1. rhombohedral AlLiK2F6 in R-3m: r2SCAN+rVV10 mass density 3.10 g/cm3, signed distance to the hull of all other phases (positive above) 8 meV atom⁻¹, cohesive energy of the solid 4.78 eV atom⁻¹ [expt.: AlLiK2F6 (high-temperature form, P3m1): density 2.996 g/cm³ (single crystal, directly measured density)]
2. intermetallic Y2MgTlPb2 in Immm: DFT-r2SCAN mass density 8.33 g/cm3, signed distance to the hull of all other phases (positive above) 22 meV atom⁻¹, DOS at the Fermi level 0.38 per eV per atom
3. Ti2RhH2 (titanium rhodium hydride) in I4/mmm: DFT-r2SCAN mass density 6.57 g/cm3, cohesive energy of the solid 4.52 eV atom⁻¹, DOS at the Fermi level 0.584 per eV per atom
4. La2LuYSb2 in P-4m2: DFT-r2SCAN mass density 7.03 g/cm3, signed distance to the hull of all other phases (positive above) 24 meV atom⁻¹, cohesive energy of the solid 4.57 eV atom⁻¹, DOS at the Fermi level 0.73 per eV per atom